Calculated properties

* Ti-W-Al compound TiWAl₄ in Amm2, (010) face, 3.8 Å film: DFT-PBEsol γ_surf 1.97 J m⁻²
* Co-Ag-Al compound Co₂Ag₂Al₃ in Cm, (010) face, 7.1 Å film: SCAN (remark: doubtful: it includes the strain energy of another functional's geometry) γ_surf 1.90 J m⁻²
* titanium tin platinum selenide TiSnPtSe₆ in Cm, two-dimensional crystal, 3 layers: DFT (r2SCAN) electron affinity χ 4.97 eV
* ordered In₀.₅Ga₀.₅Sb in P3m1, (112̄0) face, 8.9 Å film: HSE03 electron affinity χ 3.70 eV
* Li6SbBi in R-3m, Sn substituting for Bi, under -0.5% of biaxial strain in the (0001) plane ({111} on the underlying cubic axes), 1 in 4: DFT-PBE (remark: doubtful) total magnetization of the cell 0.397 μ_B, maximum atom-resolved spin moment 0.083 μ_B
* lanthanum gold antimonide La₂Au₃Sb in Pmm2, neutral V_Au center (next to 1 Au and 2 Sb), under +1% of biaxial strain in the (001) plane (on the ordered crystal's own axes), 24-atom cell: DFT-PBE D(E) averaged from about 0.4 eV below to about 0.4 eV above EF 0.649 states/eV per atom
* HfTaSe2Te2 in Pm, sheet, 1 layer: rVV10 (remark: doubtful) work function Φ 4.73 eV
* Zr-Ga compound Zr₃Ga₂ in P4/mbm, (100) face, 3.6 Å film: DFT (r2SCAN) D(E) averaged from about 0.2 eV below to about 0.2 eV above EF 1.444 states/eV per atom
* marcasite-type RuSb2 in Pnnm, (010) surface, 13.3 Å film: DFT (LDA) work function Φ 4.77 eV
* zinc cadmium chromium sulfide ZnCdCr₄S₈ in F4̄3m: DFT-PBE total magnetic moment per atom 0.86 μB/atom
* C54 TiGe₂, (010) face, 6.5 Å film: PBE+rVV10L calculated Eg 0.00 eV [observed: bulk TiGe2 (Fddd): band gap 0 eV (metallic, no gap)]
* SiC₂ in P3̄m1: rev-vdW-DF2 (remark: doubtful: it includes the strain energy of another functional's geometry) formation energy from the elements 0.36 eV/atom
* MgSnPbBr6 in P312: DFT-PBEsol hole eff. mass (directional harmonic avg.) 0.526 m_e, GH 11.01 GPa, VRH-averaged elastic modulus E 29.68 GPa, frequency of the highest optical mode at Γ in the computed cell 201.5 1/cm, mixing energy relative to MgSn₂Br₆ and MgPb₂Br₆ in the P3̄1m structure 0.027 meV atom⁻¹, VRH Poisson's ratio 0.348
* ordered Zr₀.₅Ti₀.₅Si in Pmc2₁, Hf_Zr center, 25% Hf: DFT (r2SCAN) a-axis lattice constant 3.711 Å, unit-cell edge length b 5.159 Å, unit-cell parameter c 6.778 Å, ⟨d⟩ from the doped site to its 7 NNs 2.707 Å, ΔV/V (per-atom volumes) -0.618 %
* alpha-cristobalite SiO₂ in P4₁2₁2, (100) face, 10.1 Å film: PBE+D3(BJ) electron affinity χ 4.69 eV [observed: SiO2 (amorphous): electron affinity 0.9 eV (298 K)]
* ilmenite (TiFeO₃): HSEsol maximum atom-resolved spin moment 3.442 μ_B [observed: ordered moment 4 μB (ilmenite, for Fe)]
* ordered ZnSe₀.₅Te₀.₅ in P3m1, (112̄0) face, 8.2 Å film: DFT (LDA) γ_surf 0.37 J m⁻²
* Ge₄SSeTe₂ in P2₁/m, two-dimensional crystal, 2 layers: rev-vdW-DF2 mean nearest-neighbour (NN) spacing 2.636 Å, separation of the outermost nuclei along the surface normal 20.40 Å, mean interlayer distance 11.71 Å
* froodite (Bi₂Pd), (110) face, 8.2 Å film: DFT-PBEsol (remark: doubtful: it includes the strain energy of another functional's geometry) γ_surf 0.82 J m⁻²
* Al₃PAs₂ in I4̄m2, (100) face, 9.9 Å film: DFT (LDA) electron affinity χ 4.85 eV
* Ga4Se3S in P3m1, Si substituting for Ga (site 3 of 4), 1 in 16: SevenNet-l3i5+D3(BJ) (machine-learned potential) substitution energy 0.44 eV
* Nb-Co-Pb compound NbCoPb in F4̄3m: MACE-MPA-0 (machine-learned potential) volume 18.8 Å^3/atom
* lead hafnium titanium oxide Pb₂HfTiO₆ in Pmm2, Cl_O center (next to 1 Hf and 1 Ti), 16.7% Cl: hybrid DFT (HSE06) calculated maximum bandgap in the neighbourhood of the Fermi energy 1.419 eV, calculated energy of the lowest unoccupied state relative to the highest occupied state 0.188 eV
* Al₂NP in P3m1: PET-OMAD-S (machine-learned potential) formation energy from the elements -0.70 eV/atom